DFT results

Formula; Space group; Case; Theory; Remark; Result
UNi4Zn; F-43m, #216; Al-for-Ni substitution, 1 in 16; PBEsol; -; substitution energy 0.07 eV
Zr3NbS8; R-3m, #166; 2D sheet, 1 layer; PBEsol+DMFT; -; "largest lasting magnetic moment of any d shell in the paramagnetic regime 0.330 μ_B; max. d-shell μ_inst 1.676 μ_B; quasiparticle mass enhancement 1.149"
AlAs; P42/mnm; Ge substituting for As, 1 in 16; PET-MAD-S 1.6 (machine-learned potential); -; substitution energy 1.95 eV
GaAl2N3; I-4m2, #119; neutral N vacancy (next to 2 Al and 2 Ga), 54-atom cell, from the pure elements; HSE06; doubtful: it includes the strain energy of another functional's geometry; ΔE_f 5.15 eV
Sc4InAlN6; Pm, #6; neutral N vacancy (next to 2 Al, 1 In and 3 Sc), 24-atom cell, from the pure elements; PET-MAD-S 1.6+D3(BJ) (machine-learned potential); -; ΔE_f 3.71 eV
BaHgAsF(100) surface; P4/nmm, #129; 4.4 Å film; r²SCAN; -; surface energy γ 0.53 J m⁻²
Sr4RhPt; C2/c, #15; -; WC; -; theoretical electronic band gap 0.00 eV
beta-yttrium disilicate; -; Na-for-Y substitution, 1 in 6; r2SCAN-L; -; "theoretical width of the largest electronic gap close to E_F 4.941 eV; theoretical HOMO-LUMO energy gap ΔE_HL 0.000 eV"
Sc3Ga3Al2N8; P-4, #81; neutral Al vacancy (site 1 of 2), 32-atom cell; HISS; doubtful: the cell, or its vacuum, may be too small for this result; theoretical width of the largest electronic gap close to E_F 1.620 eV
InAl3P2As2; P3m1, #156; S-for-P substitution (next to 1 Al and 3 In), 1 in 18; MACE-MPA-0 (machine-learned potential); -; substitution energy -0.61 eV
TiCoGe; -; slab model of the (10-10) surface, about 10 Å thick (on the ordered crystal's own axes), with Mo for the outermost Co; r²SCAN; -; workfunction 4.17 eV
Ti6CuRhPt4; I4/mmm, #139; -; BLYP; -; density of states N(E) averaged over approximately E_F ± 0.4 eV 1.089 states/eV per atom
monoclinic aluminum niobate; -; In-for-Nb substitution, 1 in 6; r²SCAN; -; "cell spin magnetic moment 2 μ_B; largest single-site spin moment (m_max) 0.901 μ_B"
Y8SnSb3Te4; R-3m, #166; neutral Sb vacancy, 32-atom cell; r2SCAN+SOC; -; density of states N(E) averaged over approximately E_F ± 0.4 eV 0.398 states/eV per atom
beryllium selenide (BeSe); -; As-for-Se substitution in a sheet, 5.56% As; PBEsol; doubtful; workfunction 5.38 eV
SnBiSe3(010) surface; P21/m, #11; 4.0 Å film; LDA; doubtful: it includes the strain energy of another functional's geometry; surface energy γ 0.38 J m⁻²
Nb3Pd; Cmmm; (010) surface, 4.4 Å film; PBEsol+DMFT; -; theoretical electronic band gap 0.00 eV
Pd2Cu3; C2/m; neutral Cu vacancy (site 2 of 2), 30-atom cell; PBEsol; -; density of states N(E) averaged over approximately E_F ± 0.4 eV 0.485 states/eV per atom
CaCu9Cd2(100) surface; P4/mbm, #127; 8.3 Å film; HISS; -; theoretical electronic band gap 0.00 eV
Y6In2CO; Fm-3m, #225; neutral In vacancy, 30-atom cell, from the pure elements; r2SCAN+rVV10; -; ΔE_f 4.91 eV
manganese hexafluorotitanate (MnTiF6); Fm-3m, #225; (001) facet, 4.0 Å film; r²SCAN; -; net spin moment 0.62 μB per atom
HgZn5Se3Te3; Cm, #8; -; DD-RSH-CAM; -; "theoretical width of the largest electronic gap close to E_F 1.806 eV; theoretical HOMO-LUMO energy gap ΔE_HL 1.806 eV"
MgWPt2; P4/mmm, #123; neutral Pt-on-Mg antisite defect, 32-atom cell, from the pure elements; PET-MAD-S 1.6 (machine-learned potential); -; ΔE_f 0.35 eV
hexagonal Laves phase MgIr2; -; -; r²SCAN; -; density of states N(E) averaged over approximately E_F ± 0.4 eV 0.693 states/eV per atom